{"formula": "ScAlN₂", "sg": "P3m1", "xc": "PBEsol", "lowest optical phonon at the zone centre (negative if imaginary) [cm⁻¹]": 114.0, "mean lattice thermal conductivity at 300 K [W/(m K)]": 58.89, "lattice thermal conductivity across the c axis at 300 K [W/(m K)]": 70.25, "lattice thermal conductivity along the c axis at 300 K [W/(m K)]": 36.16, "mean lattice thermal conductivity at 300 K with a single isotope of each element [W/(m K)]": 58.92}
{"formula": "WMo₃N₄", "sg": "P-6m2", "xc": "r²SCAN", "volume [Å³ per atom]": 10}
{"formula": "AuPd₂In", "sg": "P-3m1", "xc": "PET-OMAD-S (machine-learned potential)", "volume [Å³ per atom]": 17}
{"formula": "YAg2In", "sg": "Fm-3m", "xc": "PET-OMAD-S (machine-learned potential)", "shear modulus (Hill average) [GPa]": 25.76, "Young's modulus (Hill average) [GPa]": 69.97, "elastic constant C11 [GPa]": 98.43, "elastic constant C12 [GPa]": 74.11, "elastic constant C44 [GPa]": 42.34, "Poisson's ratio (Hill average)": 0.358}
{"formula": "rutile germanium(IV) oxide", "sg": "P4₂/mnm", "case": "at 8 GPa", "xc": "PET-OMAD-S (machine-learned potential)", "bulk modulus [GPa]": 264, "expt.": "GeO2 (rutile type, P42/mnm): bulk modulus 265 GPa (K' fixed at 4, high-pressure X-ray diffraction)"}
{"formula": "sudburyite (palladium monoantimonide)", "case": "+3% biaxial strain parallel to (0001)", "xc": "PBEsol", "resistivity times mean free path, ρλ (in the basal plane) [10⁻¹⁶ Ω m²]": 9.121, "resistivity times mean free path, ρλ (along c) [10⁻¹⁶ Ω m²]": 11.22, "energy relative to the unstrained cell [meV/atom]": 18.81, "mean in-plane stress, positive in tension [GPa]": 4.858}
{"formula": "CaCdC2O6", "sg": "R-3", "case": "on the lattice of CaMgC2O6", "xc": "PBEsol", "calculated band gap [eV]": 4.0}
{"formula": "hcp Cd", "sg": "P63/mmc", "case": "at 4 GPa", "xc": "PET-OMat-S (machine-learned potential)", "lowest optical phonon at the zone centre (negative if imaginary) [cm⁻¹]": 67.52}
{"formula": "NiAs-type nickel monoantimonide", "case": "at 15 GPa", "xc": "PBEsol", "resistivity at 300 K [μΩ cm]": 6}
{"formula": "vanadium hemicarbide (V₂C)", "sg": "P-3m1", "xc": "PBEsol", "remark": "doubtful", "mean Fermi velocity [10⁵ m/s]": 2.015}
{"formula": "Pd₃Lu", "sg": "Pm-3m", "xc": "WC", "density of states within about 0.2 eV of the Fermi level [states/eV per atom]": 0.637, "mean Fermi velocity [10⁵ m/s]": 3.900}
{"formula": "Ga₂AlN₃", "sg": "P3m1", "xc": "PBEsol", "remark": "without LO-TO splitting", "highest zone-center phonon frequency [cm⁻¹]": 746}